Ta2Al [I4/mcm] was studied in r2SCAN-L, where its calculated band-gap energy equals 0.0 eV. Experiment gives Ta2Al (P42/mnm) a band gap of 0 eV (metallic, no gap). Within DFT (PBEsol), the Al$_{3}$Cu$_{2}$Sr$_{4}$ (010) surface [C2/m] (4.0 Å film) is found to have a γ$_{surf}$ of 0.8 J/m2. Within r2SCAN+rVV10, the (001) surface of NiSiO3 [C2/c] (9.7 Å film) is found to have a highest spin magnetic moment among all atomic sites of 1.698 μ_B. Within HSE06 hybrid DFT, As$_{2}$BaHf [R$\bar{3}$m] is found to have a calculated band-gap energy of 0.0 eV. Within HSE06 hybrid DFT, the (100) surface of RbO2F2 [C2/m] (6.7 Å film) is found to have an average DOS within approximately ±0.2 eV of the Fermi level of 0.167 states/eV per atom. Within HSE06 hybrid DFT, the Ge$_{2}$La$_{3}$Ni$_{2}$ (100) surface [Immm] (10.6 Å film) is found to have an electron work function of 3.1 eV. Within DFT-LDA, the FeLiN (100) surface [Pmn2$_{1}$] (4.3 Å film) (remark: doubtful) is found to have an electron affinity χ of 3.4 eV. the Cu$_{5}$Ge (100) surface [Cmmm] (7.3 Å film) was studied in HISS, where its electron work function equals 4.6 eV. Co$_{8}$Mo$_{3}$Sc [P$\bar{1}$] (middle pair) was studied in r2SCAN meta-GGA, where its average DOS within approximately ±0.4 eV of the Fermi level equals 0.982 states/eV per atom. Within HSE06 hybrid DFT, a selenium dopant on a sulfur site ($\mathrm{Se_{S}}$) (site 1 of 2) in BaCu$_{2}$S$_{4}$Sn [P3$_{1}$21] (1 in 12) (remark: doubtful: it includes the strain energy of another functional's geometry) is found to have a substitution energy of 0.1 eV. Within HSE06+D3(BJ), Al substituting for Ga in InGaSe3 [C2/m] (1 in 6) is found to have a calculated largest gap near E$_{F}$ of 1.451 eV and a calculated energy gap between occupied and unoccupied states of 1.451 eV. Within r2SCAN meta-GGA, a neutral vacancy on the scandium sublattice ($\mathrm{V_{Sc}}$) (next to 2 Se) in Sc$_{6}$SeTe$_{2}$ [C2/m] (27-atom cell) is found to have an average DOS within approximately ±0.4 eV of the Fermi level of 0.789 states/eV per atom. Neutral lithium at an interstitial site ($\mathrm{Li_{i}}$) in O$_{8}$Ti$_{3}$Zn$_{2}$ [C2/m] (26-atom cell) was studied in r2SCAN meta-GGA, where its highest spin magnetic moment among all atomic sites equals 0.177 μ_B. the BaGe$_{2}$Ni (11$\bar{2}$0) surface [R$\bar{3}$m] (4.1 Å film) was studied in DFT (PBEsol), where its γ$_{surf}$ equals 0.9 J/m2. the Au$_{3}$CuMg$_{4}$ (11$\bar{2}$0) surface [R$\bar{3}$m] (9.1 Å film) was studied in r2SCAN meta-GGA, where its electron work function equals 4.0 eV. the NbTaW$_{6}$ (010) surface [Imm2] (11.2 Å film) was studied in HSE06 hybrid DFT, where its average DOS within approximately ±0.2 eV of the Fermi level equals 0.447 states/eV per atom. Within HSE06 hybrid DFT, a zinc dopant on a platinum site ($\mathrm{Zn_{Pt}}$) in CoCuPtTi [Pmmm] (1 in 8) is found to have an average DOS within approximately ±0.4 eV of the Fermi level of 0.374 states/eV per atom. As$_{5}$Ga$_{4}$In$_{4}$Sb$_{3}$ [Amm2] was studied in DFT-LDA (remark: doubtful: it includes the strain energy of another functional's geometry), where its formation energy from the elements equals -0.2 eV atom⁻¹. Sr2YSbO6 [R-3] was studied in r2SCAN+D3(BJ)-ATM, where its directionally averaged hole effective mass (harmonic mean) equals 3.206 m₀. The (100) surface of Ni2InTe [Pbcm] (7.9 Å film) was studied in r2SCAN meta-GGA, where its electron work function equals 4.5 eV. Within TASK, an arsenic dopant on an oxygen site ($\mathrm{As_{O}}$) in antifluorite CoLi$_{6}$O$_{4}$ (1 in 16) is found to have a net spin magnetisation per cell of 13 μ_B and a highest spin magnetic moment among all atomic sites of 2.751 μ_B. A neutral F vacancy in Au4FBr3 [Cmm2] (32-atom cell) was studied in TM, where its calculated largest gap near E$_{F}$ equals 0.978 eV and its calculated energy gap between occupied and unoccupied states equals 0.000 eV. Cu2ZnI4 [I-42m] was studied in MS-PBEl (remark: doubtful: it includes the strain energy of another functional's geometry), where its formation energy from the elements equals -0.3 eV atom⁻¹. A neutral iridium-on-indium antisite ($\mathrm{Ir_{In}}$) in InIr$_{2}$Mg [P4/mmm] (32-atom cell) was studied in v2-sregTM, where its average DOS within approximately ±0.4 eV of the Fermi level equals 0.442 states/eV per atom.